Calculated properties

the reaction 3/2 Al(C2H5)3(g) + 1/2 [RhCl(CO)2]2(g) → RhAl(s) + 1/2 Al(C2H5)Cl2(g) + 2 C2H4(g) + 2 C2H6(g) + 2 CO(g) was studied in rev-vdW-DF2 (remark: this method missed its lab check, putting depositions too far uphill), where its ZPE-uncorrected reaction energy (electronic energies only) equals -1.40 eV, its Gibbs reaction energy at 200 °C, all gases at 1 bar each equals -4.37 eV, its Gibbs reaction energy at 300 °C, all gases at 1 bar each equals -4.94 eV and its Gibbs reaction energy at 400 °C, all gases at 1 bar each equals -5.50 eV. A Si dangling bond (backed by three Si, a centre of the Pb family) with added H near the interface of Si(001)/Si2N2O interface (0.9 Å into the Si from interface 1) was studied in DFT-HSE06 (remark: one site in one model; a lower structure may be missing; this method missed its lab check), where its BE w.r.t. interstitial H at 8.4 Å into Si (BE > 0 if bound, EF = E_VBM of Si) equals 1.65 eV, its Eb (relative to H_i at 8.4 Å depth in Si, EF = EV + Eg/2 of Si, positive if bound) equals 2.34 eV and its Eb (relative to H_i at 8.4 Å depth in Si, EF = EC of Si, positive if bound) equals 2.30 eV. gaseous LaF2⁻ (singlet, anion of: lanthanum difluoride) was studied in ωB97M-V//ωB97X-D3(BJ) (remark: the ion may have a lower form), where its E(triplet) − E(singlet) equals 0.63 eV. Within HSE06 on r2SCAN geometries, a Ga atom (neighbours O at 1.86, 1.87, 1.97 and 2.01 Å; H at 1.69 Å; nearest metal Ga at 2.94 Å; 1.69 Å from the defect) at an O vacancy holding one H (charge 0; as H on metal; the missing O was bonded to 3 Ga; nearest metals Ga at 1.6 Å, Ga at 2.0 Å, Ga at 2.1 Å, Ga at 3.3 Å and Ga at 3.4 Å) in Ga2O3 in the amorphous state (remark: not checked against measurements; a learned potential made the glass; this method's Ga and In couplings were 30 to 70% too small in two measured radicals; the isotropic part lacks core polarization; this form is never the stable one in HSE06) is found to have an isotropic component of the ⁶⁹Ga hyperfine coupling tensor of 750 MHz, a principal ⁶⁹Ga hyperfine coupling constant of smallest magnitude of 719 MHz, a ⁶⁹Ga hyperfine coupling Ayy (intermediate-magnitude principal value) of 721 MHz and a ⁶⁹Ga hyperfine principal value (largest in magnitude) of 808 MHz. Within DD-PBE0 on HSE06 geometries, the complex formed by a carbon-for-silicon substitution and a carbon-for-nitrogen substitution (CSi–CN) in β-Si3N4 (charge 0, spin 1/2, on the N site with 3 Si at a mean 1.73 Å, about Cs symmetry, nucleus: Si with 3 N at 1.72 to 1.75 Å and 1 C at 1.86 Å, 1.86 Å from the atom with the most spin) is found to have a Voronoi spin population of the atom of 0.018 electrons. gaseous Mo(C4H6)(CO)2 (name: (butadiene)dicarbonylmolybdenum) was studied in ωB97M-V without VV10//ωB97X-D3(BJ), where its molecular dipole moment equals 3.44 D. Within rev-vdW-DF2, the band of the symmetric B-H stretch of BH2 bonded to Ge and Si (one mode per cell) at the reacting site after the step BH3(g) → BH2* + H* (at the two atoms of one dimer (bare Si and bare Ge)) on otherwise H-passivated Si(001)-(2×1) surface (2.4 nm² cell) (remark: the product may have lower forms) is found to have a mean bond distance of the stretching bonds of 1.211 angstrom. A Ga atom (bonded to 5 O; 3.30 Å from the defect) at interstitial H (charge +1; as a hydroxyl; nearest metals In at 2.4 Å, In at 2.6 Å, Ga at 2.6 Å, Ga at 2.6 Å and Zn at 2.7 Å) in a-In–Ga–Zn–O with cation ratio In:Ga:Zn = 3:2:1 was studied in DFT-r2SCAN (remark: such values missed their lab check; a learned potential made the glass), where its ⁷¹Ga quadrupolar coupling constant C_Q equals -13.4 MHz and its EFG asymmetry parameter η equals 0.60. rutile TiO2 ((101) film strained 50% of the way to the lattice of WO2, space group P1, the ideal rutile cell's axes) was studied in r2SCAN+rVV10 (remark: this method missed its lab check; its symmetry isn't settled; r2SCAN+rVV10 missed a lab check of how strain shifts anatase's soft mode; undoped rutile TiO2 comes out much too soft), where its soft-mode wavenumber along a equals 98 cm^-1, its soft-mode frequency ωs in the b direction equals 84 cm^-1, its c-axis soft-mode frequency equals 98 cm^-1, its soft-mode share of the a-axis lattice permittivity equals 0.27, its b-axis soft-mode contribution normalized to the b-axis ionic dielectric constant equals 0.16 and its fractional soft-mode contribution to ε_ion along c equals 0.25. interstitial oxygen in amorphous gallium zinc oxide (Ga:Zn = 1:2) (at a site where it rests at charge 0 as a peroxide ion, with O bonded to Ga at 1.89 Å, Zn at 2.03 Å, and O bonded to Zn at 2.05 Å, Zn at 2.23 Å, Zn at 2.24 Å) was studied in DFT-HSE06 (remark: a learned potential made the glass; not checked against measurements, and a related check on crystals missed; the RPA puts such levels lower in energy; one site in one model), where its (0/2-) defect level below the bottom of the conduction band equals 1.38 eV. Within RPBE//rev-vdW-DF2, C6H6 adsorbed on Si-terminated C49-TiSi2(021) (axes a < c < b) (remark: the same calculation in rev-vdW-DF2 missed its lab check) is found to have an E_ads (negative if bound) of 0.18 eV and a formation energy relative to CH4(g) and H2(g) of 7.18 eV. PdSc [Pm-3m, #221] (r2SCAN structure) was studied in r2SCAN + Boltzmann transport with a constant mean free path (remark: not checked against measurements), where its transverse orbital magnetoresistance Δρ/ρ at Bλ = 100 T nm (averaged over three axes) equals 0.47 %, its transverse orbital magnetoresistance Δρ/ρ at Bλ = 1000 T nm (averaged over three axes) equals 14 %, its longitudinal orbital magnetoresistance Δρ/ρ at Bℓ = 100 T nm, averaged over three axes equals 0.34 % and its longitudinal orbital magnetoresistance Δρ/ρ at Bℓ = 1000 T nm, averaged over three axes equals 8.9 %. An O atom (of a hydroxyl; neighbours Zn at 1.95 Å (which has 4 O), Zn at 1.95 Å (4 O), Zn at 2.35 Å (4 O); H at 0.970 Å; 0.97 Å from the defect) at interstitial H (charge +1; as a hydroxyl; nearest metals Zn at 2.3 Å, Zn at 2.4 Å, Zn at 2.5 Å, Zn at 2.8 Å and Zn at 3.2 Å) in amorphous ternary oxide containing gallium and zinc in a mole ratio of 1 to 1 was studied in DFT-r2SCAN (remark: not checked against measurements; a learned potential made the glass; without the cell's charged background, about 0.2 eV higher per unit of positive charge; with the core hole its sign may differ), where its O 1s BE shift (initial state only) vs. mean O BE of the defect-free film equals 1.03 eV and its ΔEB(O 1s, initial state) with respect to the same site in the defect-free cell equals 2.10 eV. gaseous MoO2Cl(NMe2) (name: chloro(dimethylamido)dioxomolybdenum) was studied in ωB97X-D3(BJ), where its O-Mo-O bond angle equals 112 deg. Within r2SCAN+rVV10//rev-vdW-DF2, SiOH(ads) on Ru(0001) (remark: the same calculation in rev-vdW-DF2 missed its lab check) is found to have a ΔE_form with H2O, SiH4 and H2 gases as the energy reference of -2.73 eV. Within r2SCAN molecular dynamics, the recoil ejection of F from the surface of F-modified TiN(100) (8.4 F nm⁻² added to the bare surface) (kick along the outward normal to the F atom, which has 1 F-Ti bond to the surface and is outermost, 0.71 nm² cell at 0 K, one trajectory after a recoil of 6.553 eV) is found to have a force on fluorine directed back towards the surface at 6.92 fs of 3.90 eV/Å, a force on fluorine directed back towards the surface at 15.3 fs of 2.98 eV/Å, a force on fluorine directed back towards the surface at 24.01 fs of 1.91 eV/Å, a force on fluorine directed back towards the surface at 36.91 fs of 0.80 eV/Å and a force on fluorine directed back towards the surface at 52.22 fs of 0.26 eV/Å. The reaction Si-O + H2O → Si-OH + H-O of one molecule with one Si-O bond in amorphous organosilicate dielectric (SiCOH) averaging 0.33 methyl groups per silicon atom (simulated as Si30C10O55H30) (at one 1.62 Å bond picked as typical, with the attacked Si bonded to 4 O, and the leaving O to 2 Si at an angle of 132° to the bond) was studied in r2SCAN+rVV10 (remark: the glass is a bond-switching model), where its zero-point vibrational energy correction for the pre-reactive complex with respect to the separated molecule and glass equals 0.08 eV, its ZPE(TS) − ZPE(free gas) − ZPE(empty glass) equals 0.03 eV and its reaction-energy zero-point correction ΔZPE (free gas and pristine glass as reference) equals 0.10 eV. Within optB88-vdW//rev-vdW-DF2, the decomposition of chemisorbed or physisorbed CH3CH2CH3 to surface-bound CH3CH2CH2 and H on Al/Ni-terminated NiAl(110) (remark: not checked against measurements) is found to have a ΔE_rxn (species adsorbed separately) of 0.80 eV. Within optB88-vdW//r2SCAN+rVV10, tetrakis(dimethylamido)hafnium adsorbed on a full inhibitor layer of acetylacetone (enol) (bound by Hacac → C5H7O2* + ½ H2; 2.4 per nm²), less one molecule per cell, on pristine Pt(111) (1.67 nm² cell) (remark: not checked against measurements) is found to have a molecular ΔE_ads (negative for binding) of -1.35 eV. Within DFT-PBEsol, Ti(0001) under 3% of biaxial tension is found to have an electron work function of 4.32 eV. Within PBE0-D3(BJ)//ωB97X-D3(BJ), the gas-phase dissociative ionization e⁻ + BMe2(iPr) → BMe2 + iPr⁺ + 2 e⁻ (remark: not checked against measurements) is found to have a thermodynamic threshold (T = 0 K) of 11.26 eV. a 6-atom Mo cluster on Ir(111) (lowest heaped or upright form) was studied in r2SCAN+rVV10, where its shortest Mo-Mo distance in the cluster equals 2.35 angstrom, its shortest distance to a surface Ir atom equals 2.51 angstrom, its cluster net charge from Bader analysis equals 2.55 e, its Hirshfeld net spin population N↑ − N↓ of the cluster equals 0.0 Bohr magnetons and its adhesion energy of the cluster to the support, without cluster relaxation energy (positive = attractive) equals 18.16 eV. the zinc-blende phase of Al0.75Sc0.25N in which calcium substitution for 12.5% of the cations is compensated by vacancies on 4.17% of the nitrogen sublattice (stress-free, one quasi-random Al30Sc12Ca6N46 cell) was studied in DFT-PBEsol (remark: not checked against measurements), where its lattice constant a equals 4.586 angstrom. Diffusion of interstitial hydrogen in Pd [Fm-3m, #225] (no tunneling) was studied in PBEsol + harmonic transition-state theory on rescaled r2SCAN geometries and vibrations (remark: the same calculation in r2SCAN missed its lab check on activation energies; run without spin, though r2SCAN would give the crystal moments), where its log₁₀[D(100 °C)/(m² s⁻¹)] equals -12.0, its log₁₀[D(400 °C)/(m² s⁻¹)] equals -9.8, its log₁₀[D(800 °C)/(m² s⁻¹)] equals -8.9, its Arrhenius activation energy Ea of diffusion at 400 °C equals 0.34 eV and its log10 of the diffusion pre-exponential factor D0 (m²/s) at 400 °C equals -7.3. An In atom (bonded to 6 O; 2.46 Å from the defect) at interstitial H (charge +1; as a hydroxyl; nearest metals Ga at 2.3 Å, Zn at 2.5 Å, In at 2.5 Å, Ga at 2.6 Å and Zn at 2.9 Å) in a-In–Ga–Zn–O with cation ratio In:Ga:Zn = 2:1:2 was studied in HSE06 on r2SCAN geometries (remark: such values missed their lab check, which had only other elements; a learned potential made the glass), where its ¹¹⁵In NMR quadrupolar coupling parameter C_Q equals -160 MHz. An O atom (bonded to 2 In and 2 Zn; 3.04 Å from the defect) at an O vacancy (charge 0; the missing O was bonded to 1 In, 1 Ga and 1 Zn; nearest metals In at 1.4 Å, Ga at 1.4 Å, Zn at 2.6 Å, Zn at 3.4 Å and Zn at 3.5 Å) in reduced-density amorphous InGaZnO4 (ρ = 5.24 g cm⁻³) was studied in HSE06 on r2SCAN geometries (remark: such values missed their lab check; a learned potential made the glass), where its C_Q(¹⁷O) equals 3.94 MHz. [Au(S2O3)(H2O)]⁻ in aqueous solution (linear, singlet, ligand bound by 1 S; ligand, in any protonation state: thiosulfate) was studied in B3LYP-D4/C-PCM with 12 explicit outer waters, where its average Au–S(ligand) bond length equals 2.280 angstrom, its ⟨r(Au–OH2)⟩ equals 2.112 angstrom, its number of H-bonds donated to outer-shell waters equals 2 and its total number of HBs accepted from the outer solvating waters equals 8. The etch step Cl2(g) → 2 Cl (each on 1 Co and 1 Si) (Cl2 breaking its Cl-Cl bond) on adsorbate-free CoSi2 (111) facet ending in a Si–Co–Si sandwich (1.10 nm² cell) was studied in RPBE//r2SCAN+rVV10 (remark: not checked against measurements), where its reactant adsorption energy before reaction (negative means binding) equals 0.13 eV and its reaction energy ΔEr from the isolated reactants to the product equals -2.95 eV. Within DFT-r2SCAN, boron-doped ZrO2 in the polar Pca2_1 phase, B on 6.25% of cation sites with compensating V_O on 1.56% of O sites (stress-free, one quasi-random Zr30B2O63 cell, uniform polarization reversal with oxygen crossing the cation planes, through Pbcm) (remark: not checked against measurements) is found to have a polarization reversal barrier of 115.1 meV per formula unit, an energy of the polarization-reversed state with respect to the starting state, for a fixed dopant arrangement of 15.7 meV per formula unit and a half the switched polarization along c of 63.3 μC/cm2. Within r2SCAN+rVV10, polar orthorhombic HfO2 (space group Pca2_1) with 6.25% of the cations replaced by Y and 6.25% by Ta ((001) film at +2% biaxial strain, one quasi-random Hf28Y2Ta2O64 cell, single domain, axis 1 the long one and 3 along the polarization as counted from fluorite) (remark: not checked against measurements) is found to have a C11 of 250 GPa, a C22 of 376 GPa, a C33 of 360 GPa, a C23 of 109 GPa, a C13 of 67 GPa and a C12 of 75 GPa. gaseous Ga(NH2)3⁻ (doublet, anion of: triamidogallium) was studied in ωB97X-D3(BJ) (remark: the ion is at best metastable), where its distance from central Ga to ligand N equals 1.925 angstrom and its N-Ga-N bond angle equals 110 deg. Measurements on TaAl3 (phase not stated) find a work function of 3 eV (1500 K, approximate). TaAl3 (110) [I4/mmm, #139] (outer planes as cut: AlTa/Al2/AlTa/Al2 at depths of 0.0/1.4/2.7/4.1 Å, axes: 3.8 × 3.8 × 8.6 Å) was studied in optB88-vdW//rev-vdW-DF2 (remark: not checked against measurements), where its electron work function equals 4.50 eV.